Computed values

BaSr2RhO5 in #71; r2SCAN; density of states within about 0.2 eV of the Fermi energy: 0.272 states/eV per atom; spin polarization P close to the Fermi level: -78.55 %; highest spin magnetic moment among all atomic sites: 0.566 μB
TiIrAl2, (100) film, thickness of about 8 Å, with substitution of the outermost Al by Si; HSE06; density of states within about 0.2 eV of the Fermi energy: 0.506 states/eV per atom
ScHfP2 in I41/amd; PBEsol; density of states within about 0.2 eV of the Fermi energy: 0.328 states/eV per atom; Hill-averaged shear modulus G_H: 81.02 GPa; isotropic Young's modulus in the Voigt–Reuss–Hill (VRH) scheme: 201.2 GPa; elastic stiffness constant C11: 321.4 GPa; elastic stiffness constant C12: 35.60 GPa; elastic stiffness constant C13: 36.28 GPa
LaGeI in #164, sheet, 1-layer-thick film; r2SCAN+D3(BJ)-ATM+SOC (remark: doubtful); density of states within about 0.2 eV of the Fermi energy: 0.298 states/eV per atom